{"formula": "Ta2WVS8 (tantalum tungsten vanadium sulfide)", "sg": "#187", "case": "P incorporated on the S sublattice (site 4 of 4), 1-in-24 replacement", "xc": "r2SCAN-L", "density of states within about 0.4 eV of the Fermi level [states/eV per atom]": 0.439, "largest spin moment on one atom [μB]": 0.981}
{"formula": "nine-layer rhombohedral BaRuO3", "case": "Sb incorporated on the Ru sublattice (site 1 of 2), 1-in-6 replacement", "xc": "HSE12s", "density of states within about 0.4 eV of the Fermi level [states/eV per atom]": 0.317}
{"formula": "Ti2CrIr", "sg": "P4/mmm", "xc": "mBEEF", "density of states within about 0.4 eV of the Fermi level [states/eV per atom]": 0.820}
{"formula": "Ti3Nb2C2N3", "sg": "#139", "case": "O incorporated on the N sublattice (next to 2 Nb and 4 Ti), 1-in-15 replacement", "xc": "HSE06", "density of states within about 0.4 eV of the Fermi level [states/eV per atom]": 0.300}
{"formula": "Zr2NiPdBi2 intermetallic", "sg": "#25", "xc": "vdW-DF2", "density of states within about 0.4 eV of the Fermi level [states/eV per atom]": 0.760}
{"formula": "SrNb5O8 (strontium niobium oxide)", "sg": "#83", "case": "Ta incorporated on the Nb sublattice (4-fold site), 1-in-10 replacement", "xc": "r2SCAN+SOC", "density of states within about 0.4 eV of the Fermi level [states/eV per atom]": 0.167}
{"formula": "ZrCu2Si2 (zirconium copper silicide)", "sg": "#69", "xc": "HSE06", "density of states within about 0.4 eV of the Fermi level [states/eV per atom]": 0.177}
{"formula": "Ta2Nb4As3P3", "sg": "#8", "case": "Ge incorporated on the P sublattice (next to 5 Nb and 1 Ta), 1-in-9 replacement", "xc": "PBEsol", "density of states within about 0.4 eV of the Fermi level [states/eV per atom]": 0.298}